Calculated properties

r2SCAN-D4//ωB97X-D3(BJ) run on gas-phase dissociative ionization e⁻ + AlMe2(O2CH) → AlMe(O2CH) + CH3⁺ + 2 e⁻ (remark: not checked against measurements) finished: thermodynamic threshold energy at 0 K = 13.57 eV
hybrid DFT (HSE06) run on beta-Si3N4 [P63/m], As on N's site, 6h N site, charge +2, As relaxed off the site, like an interstitial beside a vacancy finished: 3rd shortest As–Si distance, counting neighbors of As and of its unrelaxed position = 2.76 Å, k_stretch(As–Si) for the 3rd closest Si to As among those adjacent to it or to its initial site = 4.2 eV/Å²
r2SCAN+rVV10 run on OH-terminated monoclinic HfO2(001) (7.6 bridging OH nm⁻²), band of the O-H stretch of OH bonded to two Hf (4 modes per cell) at the reacting site before the step O-H* + HfCl4 → O-HfCl3* + HCl, 1.1 nm² cell finished: average interatomic distance in the bonds that stretch = 0.961 Å, Cartesian IFC between the bonded atoms in the bond direction = 49.6 eV/Å²
rev-vdW-DF2//r2SCAN+rVV10 run on SiH2(NMe2)2 adsorbed on bare monoclinic ZrO2(-111), coverage 0.75 per nm², intact (remark: not checked against measurements) finished: ΔE_ads (negative means binding) = -1.81 eV